First-principles data

At the r²SCAN level, TaAc$_3$O$_7$ (#63) shows a mean atoms-in-molecules (AIM) charge on Ac of 2.27 e, a mean atoms-in-molecules (AIM) charge on Ta of 3.00 e and a mean atoms-in-molecules (AIM) charge on O of -1.40 e. At the r²SCAN+rVV10 level, U$_3$Pb$_2$Se$_8$ (#12) shows a mean atoms-in-molecules (AIM) charge on Pb of 1.05 e, a mean atoms-in-molecules (AIM) charge on U of 1.95 e and a mean atoms-in-molecules (AIM) charge on Se of -1.00 e. At the r²SCAN level, AgRhLa$_2$C (#123) shows a mean atoms-in-molecules (AIM) charge on La of 1.52 e, a mean atoms-in-molecules (AIM) charge on Rh of -0.63 e, a mean atoms-in-molecules (AIM) charge on Ag of -1.09 e and a mean atoms-in-molecules (AIM) charge on C of -1.33 e. According to r²SCAN, Al$_2$In$_2$Mg$_7$ (#12) has a mean atoms-in-molecules (AIM) charge on Mg of 1.21 e, a mean atoms-in-molecules (AIM) charge on In of -2.52 e and a mean atoms-in-molecules (AIM) charge on Al of -1.71 e. According to r²SCAN, PON (#9) has a mean atoms-in-molecules (AIM) charge on P of 3.80 e, a mean atoms-in-molecules (AIM) charge on O of -1.60 e and a mean atoms-in-molecules (AIM) charge on N of -2.20 e. At the r²SCAN level, SmCu4Al8 (I4/mmm) shows a mean atoms-in-molecules (AIM) charge on Sm of 1.26 e, a mean atoms-in-molecules (AIM) charge on Cu of -1.43 e and a mean atoms-in-molecules (AIM) charge on Al of 0.56 e. According to r²SCAN, Nb$_2$MgO$_6$ (#12) has a mean atoms-in-molecules (AIM) charge on Mg of 1.79 e, a mean atoms-in-molecules (AIM) charge on Nb of 2.82 e and a mean atoms-in-molecules (AIM) charge on O of -1.24 e. At the r²SCAN level, Y8RhPt5 (I-4) shows a mean atoms-in-molecules (AIM) charge on Y of 1.66 e, a mean atoms-in-molecules (AIM) charge on Rh of -2.20 e and a mean atoms-in-molecules (AIM) charge on Pt of -2.22 e. According to r²SCAN, Al$_6$TaZr (#123) has a mean atoms-in-molecules (AIM) charge on Zr of 0.80 e, a mean atoms-in-molecules (AIM) charge on Ta of -0.98 e and a mean atoms-in-molecules (AIM) charge on Al of 0.03 e. According to r²SCAN+rVV10, NpU$_2$K$_2$S$_6$ (#12) has a mean atoms-in-molecules (AIM) charge on K of 0.82 e, a mean atoms-in-molecules (AIM) charge on U of 2.02 e, a mean atoms-in-molecules (AIM) charge on Np of 1.89 e and a mean atoms-in-molecules (AIM) charge on S of -1.26 e. According to r²SCAN, LiPr$_2$C$_2$N$_4$F$_3$ (#15) has a mean atoms-in-molecules (AIM) charge on Li of 0.92 e, a mean atoms-in-molecules (AIM) charge on Pr of 2.32 e, a mean atoms-in-molecules (AIM) charge on C of 1.74 e, a mean atoms-in-molecules (AIM) charge on N of -1.63 e and a mean atoms-in-molecules (AIM) charge on F of -0.84 e. According to r²SCAN, KBiP4O12 (P21/c) has a mean atoms-in-molecules (AIM) charge on K of 0.91 e, a mean atoms-in-molecules (AIM) charge on Bi of 2.26 e, a mean atoms-in-molecules (AIM) charge on P of 3.87 e and a mean atoms-in-molecules (AIM) charge on O of -1.55 e.